Formula & Symmetry & Case & Method & Remark & Result \\
\hline
WVN2 & Pmma & - & PBE & - & formation enthalpy -0.65 eV/atom \\
hafnium zirconium titanium oxide Hf$_2$ZrTiO$_8$ & Pmm2, No. 25 & -2% biaxial strain in the (001) plane & PBE & - & unit-cell edge length a 3.891 Å; b 6.240 Å; lattice constant c 9.820 Å; theoretical density 4.346 g/cm^3; mean distance to the closest neighbouring atom 1.935 Å; shortest Zr nearest-neighbour distance 1.959 Å \\
tantalum iodide Ta$_2$I & C2/m, No. 12 & - & PBEsol & - & K$_0$ 113 GPa \\
Ca$_3$AsN & Pm-3m, No. 221 & - & SevenNet-l3i5 (machine-learned potential) & - & polycrystalline shear modulus in the Voigt-Reuss-Hill approximation 39.64 GPa; Young's modulus E in the Hill approximation 95.13 GPa; c$_{11}$ 111.8 GPa; c$_{12}$ 23.36 GPa; c$_{44}$ 36.85 GPa \\
ordered Ge$_{0.25}$Si$_{0.75}$ & R3m, No. 160 & - & PBE & - & calculated bandgap energy 0.56 eV \\
klockmannite CuSe & P63/mmc & started as P63/mmc & PBE & - & average DOS within approximately ±0.4 eV of the Fermi level 0.363 states/eV per atom \\
rhombohedral LaAlO3 & R-3c & +1% biaxial strain in the (0001) plane & LDA & without LO-TO splitting & maximum zone-center phonon frequency (no LO-TO splitting) 757 1/cm \\
ordered Cs$_{0.5}$Rb$_{0.5}$Cl & P4/mmm, No. 123 & - & HSE06 & - & calculated direct band gap 6.158 eV \\
LiSnTeSe & R3m, No. 160 & - & PBE & without LO-TO splitting & maximum zone-center phonon frequency (no LO-TO splitting) 242 1/cm \\
Mn2FePdNi12 & Pmmm & - & PET-OMat-S (machine-learned potential) & - & atomic volume 11.4 Å³ per atom \\
titanium nickel silicide TiNiSi & F-43m, No. 216 & -3.6% biaxial strain in the (110) plane, other dimensions held & PBE & - & mean distance to the closest neighbouring atom 2.334 Å; shortest Ni nearest-neighbour distance 2.332 Å; distance from Ni to its farthest first-shell neighbor 2.380 Å \\
LaLuO3 & P3m1 & -2.4% biaxial strain in the (0001) plane, other dimensions held & PBE & - & lowest ω$_{opt}$(Γ) (< 0 if imaginary) 100.2 1/cm \\